Computed values

| Formula | Space group | System | Theory | Remark | Result |
|---|---|---|---|---|---|
| CaIrRhO6 | P-31m | - | SevenNet-l3i5 (machine-learned potential) | - | formation energy -1.23 eV per atom |
| cubic TiCrIrZn | F$\bar{4}$3m | -1% uniaxial strain along [001] | PET-OMat-S (machine-learned potential) | - | atomic volume 14.3 Å3/atom |
| tetragonal Al$_{2}$GaP$_{2}$As | I4mm | - | WC | doubtful: it includes the strain energy of another functional's geometry | formation energy -0.23 eV per atom |
| Cs3RbK2Bi2 | P3m1 | - | PET-MAD-S 1.6 (machine-learned potential) | without LO-TO splitting | ω$_{max}$(Γ) 107 cm-1 |
| orthorhombic NbMoCu$_{3}$Al$_{3}$ | Pmm2 | +2.4% uniaxial strain along [001] | DFT-PBEsol | - | atomic volume 14.2 Å3/atom |
| tetragonal NaBaCdP | P4/nmm | - | PET-OMat-S (machine-learned potential) | doubtful: the cell is unstable against strain in DFT | elastic modulus C$_{11}$ 19.47 GPa; elastic modulus C$_{12}$ 35.87 GPa; elastic modulus C$_{13}$ 15.90 GPa; elastic modulus C$_{33}$ 26.66 GPa; elastic modulus C$_{44}$ 6.37 GPa |
| cubic La$_{3}$Li$_{3}$Sb$_{4}$ | I$\bar{4}$3d | - | GW (G0W0 from HSE06) | - | calculated lowest direct bandgap 0.559 eV |
| tetragonal MnRh$_{2}$Cd$_{4}$ | P4/mmm | - | DFT-r2SCAN | - | bulk modulus 103 GPa |
| tetragonal Bi$_{3}$S$_{3}$Se$_{2}$ | I4/mmm | - | r2SCAN+D3(BJ) | doubtful: this method may have relaxed the cell to another structure than the given one | density of states within about 0.4 eV of the Fermi energy 0.279 states/eV per atom |
| Pd2Ni2SnGe | C2/m | - | DFT-r2SCAN | - | formation energy -0.34 eV per atom |
| tetragonal Rb$_{2}$NbBr$_{4}$I$_{2}$ | I4/mmm | - | DFT-r2SCAN | - | length of lattice vector a 7.665 angstrom; c-axis length 11.18 angstrom; crystal density 4.235 g/cc; avg. NN distance r$_{NN}$ 2.905 angstrom |
| Ba2CuO3 | Immm | +1.2% uniaxial strain along [010] | DFT-r2SCAN | - | length of lattice vector a 3.784 angstrom; cell parameter along the b axis 4.165 angstrom; c-axis length 13.03 angstrom; crystal density 6.246 g/cc; avg. NN distance r$_{NN}$ 2.197 angstrom; minimum first-shell distance around Cu 1.914 angstrom |
| Fe4IrNiGe2 | P-4m2 | - | PBEsol+DMFT | - | largest long-lived d-shell local moment in the paramagnetic state 2.405 μ_B; instantaneous d-shell moment (maximum over sites) 2.647 μ_B |
| MgScRhPt | F-43m | - | DFT-r2SCAN | - | formation energy -1.02 eV per atom |
| triclinic HfZr$_{2}$S$_{5}$Te | P1 | - | r2SCAN+D3(BJ) | doubtful | conduction-band effective mass 0.62 m_0 |
| BaFeS2O8 | P-3m1 | +1.5% uniaxial strain along [0001] | PET-OMat-S (machine-learned potential) | - | atomic volume 15.3 Å3/atom |